{"formula": "cubic AgCuYCa", "sg": "#216", "xc": "r2SCAN meta-GGA", "Drude plasma frequency [eV]": 5.56, "square root of the mean-square Fermi velocity [×10⁵ m/s]": 5.91, "ρλ [×10⁻¹⁶ Ω m²]": 9.96}
{"formula": "MgPtAu", "sg": "Cmcm", "xc": "r2SCAN meta-GGA", "Drude plasma frequency [eV]": 5.84, "square root of the mean-square Fermi velocity [×10⁵ m/s]": 8.46, "ρλ [×10⁻¹⁶ Ω m²]": 12.6, "minimum plasma frequency [eV]": 5.27, "Drude plasma energy (maximum over directions) [eV]": 6.26, "product of bulk resistivity and mean free path (ρ0λ) along the optimal axis [×10⁻¹⁶ Ω m²]": 11.5}